{"formula": "monoclinic Ta5W2VC8", "sg": "Cm, monoclinic", "case": "neutral Ta-site vacancy (site 1 of 5), 48-atom simulation cell, with respect to the elemental phases", "xc": "PET-MAD-S 1.6 (machine-learned potential)", "formation energy [eV]": 3.74}
{"formula": "tetragonal Hf2NiSi2", "sg": "P4/mbm, tetragonal", "case": "neutral Ni-site vacancy, 30-atom simulation cell, with respect to the elemental phases", "xc": "SevenNet-0 (machine-learned potential)", "formation energy [eV]": 2.43}
{"formula": "tetragonal Ca2CoNi3P4", "sg": "P-4m2, tetragonal", "case": "neutral Ca-on-Co antisite defect, 40-atom simulation cell, with respect to the elemental phases", "xc": "DFT-HSE06", "remark": "doubtful: it includes the strain energy of another functional's geometry", "formation energy [eV]": 1.78}
{"formula": "monoclinic InGaAlP3", "sg": "Pm, monoclinic", "case": "neutral In-on-P antisite defect (next to 1 Al, 1 Ga and 2 In), 24-atom simulation cell, with respect to the elemental phases", "xc": "DFT-PBEsol", "remark": "doubtful", "formation energy [eV]": 2.85}
{"formula": "orthorhombic Hf2TiNi4Si4", "sg": "Immm, orthorhombic", "case": "neutral Ni-site vacancy, 33-atom simulation cell, with respect to the elemental phases", "xc": "DFT-HSE06", "remark": "doubtful: it includes the strain energy of another functional's geometry", "formation energy [eV]": 2.14}
{"formula": "rhombohedral Na2ScTlCl6", "sg": "R3, rhombohedral", "case": "neutral Sc-on-Tl antisite defect, 40-atom simulation cell, with respect to the elemental phases", "xc": "DFT (LDA)", "formation energy [eV]": -0.23}
{"formula": "cubic AuCu7", "sg": "Fm-3m, cubic", "case": "neutral Au-on-Cu antisite defect (next to 12 Cu), 32-site supercell, μ_Cu at the Cu-rich limit", "xc": "SOGGA", "formation energy [eV]": -0.38}
{"formula": "trigonal CdGeTeO6", "sg": "P312, trigonal", "case": "neutral Cd interstitial, 27-atom simulation cell, with respect to the elemental phases", "xc": "DFT-r2SCAN", "formation energy [eV]": 2.83}